Crystal & Case & Method & Remark & Result \\
\hline
Si(100)-(2×1) with coadsorbed OH and H (one pair per dimer, all OH along one edge of the dimer row) & band of the bend of OH bonded to Si (one mode per cell) at the reacting site before the step O-H* + SiMe3(NMe2) → O-SiMe3* + HNMe2, cell area 1.2 nm² & PBEsol & not checked against measurements; rough, from few k-points & I$_{IR}$ per cell (in-plane, x + y) 110 km/mol \\
amorphous SiO$_{2}$ with a surface OH density of 4.1 nm⁻² & band of the Si-O stretch of OH bonded to Si (mixed with the motion of the slab's own bonds; the lower in wavenumber of 2 such; 2 modes per cell) at the reacting site after the step O-H* + O-HfCl3* → (O)2HfCl2* + HCl (earlier: HfCl4 binds at O-H and loses Cl as HCl), cell area 1.5 nm² & PBEsol & not checked against measurements; one small patch, and a learned potential made the glass; the product may have lower forms & infrared band strength per cell for out-of-plane polarisation 23 km/mol \\